Simulation summary

VOCl in Pmmn, under +1.5% of biaxial strain in the (001) plane | rVV10 | theoretical energy of the lowest unoccupied state relative to the highest occupied state: 0.000 eV
GeBi2Sb2Se7 in P3m1, substitutional lead on the antimony site (Pb_Sb) (site 2 of 2), substituted fraction x = 1/6 | rVV10 | theoretical energy of the lowest unoccupied state relative to the highest occupied state: 0.000 eV
ordered Ga0.8Al0.2As in R3m, neutral arsenic-site vacancy (V_As) (site 2 of 5), 30 atoms per supercell | vdW-DF2 | theoretical energy of the lowest unoccupied state relative to the highest occupied state: 0.000 eV
ordered CdSe0.5Te0.5 in R3m, substitutional nitrogen on the selenium site (N_Se), x_N = 25% | PW91 | theoretical energy of the lowest unoccupied state relative to the highest occupied state: 0.000 eV
CuLiPO4 in P-1 | HSE03 | theoretical energy of the lowest unoccupied state relative to the highest occupied state: 2.678 eV | largest local magnetic moment (spin contribution): 0.775 Bohr magnetons
CdCu2SiSe4 in I-4, substitutional manganese on the copper site (Mn_Cu) (site 2 of 2), x_Mn = 25% | PBE | theoretical energy of the lowest unoccupied state relative to the highest occupied state: 0.000 eV
NiRuSi2 in Pmn2_1, substitutional aluminum on the silicon site (Al_Si) (site 2 of 2), x_Al = 12.5% | PBE | theoretical energy of the lowest unoccupied state relative to the highest occupied state: 0.000 eV
Al2NP in P3m1, substitutional germanium on the aluminum site (Ge_Al) (3-fold site), substituted fraction x = 1/18 | LDA | theoretical energy of the lowest unoccupied state relative to the highest occupied state: 0.000 eV
ordered GaTe0.5Se0.5 in P3m1, neutral gallium self-interstitial (Ga_i), 48 atoms per supercell | PBE+D3(BJ) | theoretical energy of the lowest unoccupied state relative to the highest occupied state: 0.000 eV
Ga3AlPSb3 in Cm | PBE | theoretical energy of the lowest unoccupied state relative to the highest occupied state: 0.000 eV
ordered InP0.5As0.5 in P1, substitutional germanium on the phosphorus site (Ge_P) (site 3 of 3), substituted fraction x = 1/6 | r2SCAN | theoretical energy of the lowest unoccupied state relative to the highest occupied state: 0.000 eV
FeSbO4 in Cmmm, neutral antimony-site vacancy (V_Sb), 24 atoms per supercell | PBEsol | theoretical energy of the lowest unoccupied state relative to the highest occupied state: 0.000 eV